First-principles data

According to r²SCAN+rVV10//rev-vdW-DF2, the reaction MoBr2* → MoBr* + Br* on Si-terminated hexagonal MoSi2(10-11) (remark: this method puts whole depositions too far uphill; the surface itself rearranges) has a reaction energy (each species adsorbed separately) of -0.37 eV.
At the r²SCAN+rVV10//rev-vdW-DF2 level, the reaction cyclo[C(CH)CHCHCHCH]* → CHCHCHCHCCH* on Hf/N-terminated HfN(100) (remark: not checked against measurements) shows a reaction energy (each species adsorbed separately) of 0.78 eV.
According to rev-vdW-DF2//r²SCAN+rVV10, the etch step *GeF + HF(g) → *GeF-F + H (on 1 O) (HF splitting its H-F bond) on rutile GeO2(110) covered by 5.6 terminal F and 5.6 bridging F atoms per nm² (simulation box with 1.07 nm² in-plane area) (remark: not checked against measurements; other bonds change too; sensitive to the slab's thickness) has a reaction energy (from the separated reactants to the product) of 1.14 eV.
At the rev-vdW-DF2 level, the reaction N2O* → NO* + N* on Ir(111) precovered with 3.1 acac per nm² (1.61 nm² cell, acac: acetylacetonate) (remark: not checked against measurements; an adsorbed state may be short-lived; the layer rearranges into a lower form than its reference; the layer has a lower arrangement that the search missed; the search may have missed a lower arrangement of the layer) shows a reaction energy (each species adsorbed separately) of -0.65 eV.
At the r²SCAN+rVV10 level, the reaction Nb-O + HBr → Nb-Br + H-O of one molecule with one Nb-O bond in amorphous Nb2O5 (at one 2.15 Å bond picked for a low product, with the attacked Nb bonded to 6 O, and the leaving O to 3 Nb at angles of 100° and 103° to the bond) (remark: this method missed its lab check on reaction energies; a learned potential made the glass; other bonds change too; the search is unsure in glasses with a metal; the molecule splits at another bond first; the attacked bond doesn't fully break) shows a reaction energy (from the free gas and the empty glass, negative if favourable) of -0.81 eV.
According to optB88-vdW//rev-vdW-DF2, the reaction cyclo[C(CH3)(CHC(CH3)(O))OSi]* → SiOC(CH3)(CHC(CH3)(O))* on Rh(100) (remark: not checked against measurements) has a reaction energy (each species adsorbed separately) of 0.44 eV.
At the r²SCAN+rVV10 level, the reaction SiHCl* → SiH* + Cl* (decomposition of an adsorbed fragment; the group's Cl moves to a surface Ge atom that is three or more bonds from its site) bridging neighbouring atoms of two dimers in one row (Ge and Ge) on Ge-terminated Si(001)-(2×1), clean apart from the reaction site, with Ge as the top atomic layer (slab model with a 2.36 nm² lateral cell) (remark: not checked against measurements; the reference surface relaxed to a lower form) shows a reaction energy of 0.25 eV.
At the r²SCAN+rVV10 level, the ligand transfer F* + CH3COCl → Cl* + CH3COF, which hands Cl to a top Ga atom (originally bonded to 3 F and 2 O) on F-terminated β-Ga2O3(010) (11.6 F/nm²) (periodic surface cell, 1.37 nm² in area) (remark: not checked against measurements; the ligand ends on another atom; the surface is metastable, as it has a lower form) shows a reaction energy (from the most strongly bound state found to the separated products) of 1.14 eV.
At the rev-vdW-DF2 level, the reaction Al(N(CH3)2)2(Me-amd)* → Al(N(CH3)2)(Me-amd)* + N(CH3)2* on Al-terminated Ni2Al3(10-11) (Me-amd: N,N'-dimethylacetamidinate) (remark: this method puts whole depositions too far uphill) shows a reaction energy (each species adsorbed separately) of -0.36 eV.
According to rev-vdW-DF2, the surface reaction SiH2I2_ad → SiHI2_ad + H_ad on Si-terminated Mo3Si(110) in the presence of 8.9 coadsorbed Cl per nm² (slab area 1.35 × 10⁻¹⁴ cm² per cell) (remark: not checked against measurements; it may split as it lands; the surface itself rearranges) has a reaction energy (each species adsorbed separately) of 0.81 eV.
At the RPBE//rev-vdW-DF2 level, the reaction Co(tmeda)(C2H4)* → Co(C2H4)* + tmeda* on Co(0001) (tmeda: tetramethylethylenediamine) (remark: this method puts whole depositions too far uphill) shows a reaction energy (each species adsorbed separately) of 0.15 eV.
According to r²SCAN+rVV10//rev-vdW-DF2, the reaction ZnI* → Zn* + I* on Cu(111) (remark: this method puts whole depositions too far uphill; an adsorbate has partly split) has a reaction energy (each species adsorbed separately) of -0.13 eV.